Simulation summary

We ran PBEsol ΔSCF on r²SCAN+rVV10 geometries on an O atom (bonded to H and C; donating an H bond to F) of intact adsorbed HCOOH on fluorinated (-111) surface of monoclinic HfO2 with 18.3 F atoms per nm² (coverage 0.76 per nm²) (remark: its lab check passed, but had no case like this; the surface is metastable, as it has a lower form; a bond of the surface opens) and found that its O 1s binding energy (referenced to the vacuum level of the adsorbate-free surface, calibrated to one measured line) is 540.87 eV and its ΔBE(O 1s) vs. the substrate peak is 3.04 eV.
When an O atom (in a molecule with no bond to the surface; bonded to C; accepting an H bond from O) of intact adsorbed EtCOOH on amorphous SiO2 with 4.1 OH groups/nm² (coverage 0.69 per nm²) is calculated with HSE06 ΔSCF on r²SCAN+rVV10 geometries (remark: its lab check passed, but had no case like this; one small patch, and a learned potential made the glass; the surface is metastable, as it has a lower form), the O 1s binding energy (referenced to the vacuum level of the adsorbate-free surface, calibrated to one measured line) is 537.68 eV and the ΔBE(O 1s) vs. the substrate peak is -0.49 eV.
When an O atom (in AlHO; bonded to H and Al) of the adsorbed product of the step (O)2AlMe* + H2O → (O)2Al(OH)* + CH4 (earlier: AlMe3 monomer binds at O-H and loses Me as CH4, then the grafted group loses Me as CH4 to another O-H) on hydroxyl-terminated α-Al2O3(0001) at a bridging OH coverage of 15.3 nm⁻² (coverage 0.73 per nm²) is calculated with HSE06 ΔSCF on r²SCAN+rVV10 geometries (remark: its lab check passed, but had no case like this; the product may have lower forms), the O 1s binding energy (referenced to the vacuum level of the adsorbate-free surface, calibrated to one measured line) is 536.14 eV and the ΔBE(O 1s) vs. the substrate peak is 1.98 eV.